Simulation summary

Bi2 Ca1 Pd4 Zr1 (R-3m), biaxial ε∥ = +1.5%, (0001) plane by DFT (PBEsol) → cell volume per atom 20.0 Å³/atom